Cu2WS2Se2 in Fmm2, no. 42; PBE+D3(BJ); hole mass (harmonic mean over directions) 0.700 m_e
Pt2Mo-type VNi2, (100) facet, slab thickness = 5.0 Å; rev-vdW-DF2; work function 4.64 eV
GaAl2P3 in I-4m2, no. 119, (100) facet, slab thickness = 7.7 Å; PBE; theoretical smallest direct gap 1.783 eV
Ba2YCu3O8 in P4/mmm, no. 123, substitutional sulfur on the oxygen site (site 1 of 3), with 12.5% sulfur; PBEsol; density of states within about 0.4 eV of the Fermi level 0.593 states/eV per atom
CuAu-ordered GaAs0.5P0.5 in P-4m2, no. 115; MACE-MPA-0 (machine-learned potential); bulk modulus 76 GPa
KNaGe7 in P3m1, (11-20) surface, 12.6 Å film; PBE; surface energy 0.25 J/m²
TiVS2, (010) film, around 12 Å in thickness, indices relative to the ordered structure's axes, outermost Ti exchanged for Hf; r2SCAN; density of states within about 0.2 eV of the Fermi level 0.613 states/eV per atom
SnSi3C2Ge2 in P3m1, Sb substituting for Sn, 1 in 4; RPBE; density of states within about 0.4 eV of the Fermi level 0.160 states/eV per atom
Li6VBr2Cl6 in Fm-3m; PBEsol (remark: doubtful: it includes the strain energy of another functional's geometry); energy of mixing from Li6VCl8 and Li6VBr8 in the Fm-3m structure 12.34 meV/atom
MgCdZnO3 in P3m1, no. 156, neutral zinc vacancy, 24-atom simulation cell; PBEsol; net spin moment of the cell 2 μB; largest spin moment on one atom 0.285 μB
diamond cubic Si in Fd-3m, no. 227, (111) facet, H-capped slab of thickness 12.6 Å; PBE; electron affinity 3.82 eV
Bi5SbSe3Te3 in P3m1, no. 156; r²SCAN+rVV10; lattice constant a 4.299 Å; lattice constant c 24.00 Å